{"formula": "GaPt₂Sc", "sg": "I4/mmm, #139", "xc": "DFT-PBEsol", "direction-averaged ρλ [10⁻¹⁶ Ω m²]": 42.87, "basal-plane ρλ [10⁻¹⁶ Ω m²]": 56.14, "ρλ along the c-axis [10⁻¹⁶ Ω m²]": 29.10, "ν (Hill average)": 0.385}
{"formula": "GaIn₂Al₂N₅", "sg": "R-3m, #166", "xc": "DFT-HSE06", "computed energy gap [eV]": 2.88}
{"formula": "PtCl₃I", "sg": "C2/m, #12", "xc": "LC-ωPBE+SOC", "computed minimum direct band gap [eV]": 6.119}
{"formula": "Zr₆C", "sg": "P-31m, #162", "xc": "DFT-r2SCAN", "density of states within about 0.4 eV of the Fermi energy [states/eV per atom]": 0.897, "maximum zone-centre vibrational frequency of the computational cell [cm⁻¹]": 537.5}
{"formula": "Sn₆Cu₃NiCo₂", "sg": "R-3, #148", "case": "P = 12 GPa", "xc": "DFT-PBEsol", "average volume per atom [Å³/atom]": 15.9}
{"formula": "chalcopyrite ZnGeAs₂", "xc": "DD-RSH-CAM", "computed minimum direct band gap [eV]": 1.065, "lab value": "band gap 1.15 eV (chalcopyrite, at Γ)"}
{"formula": "AlInBa₂O₅", "sg": "Imma, #74", "xc": "DFT-PBEsol", "modulus of rigidity (Hill average) [GPa]": 57.00, "VRH Young's modulus [GPa]": 146.1, "maximum zone-centre vibrational frequency of the computational cell [cm⁻¹]": 806.9, "ν (Hill average)": 0.282, "polycrystalline longitudinal sound velocity [km/s]": 5.559, "transverse wave speed cT in a polycrystalline solid [km/s]": 3.065}
{"formula": "Ba3La", "sg": "Pmm2", "case": "on the lattice of Ba3Sr", "xc": "DFT-r2SCAN", "computed energy gap [eV]": 0.00}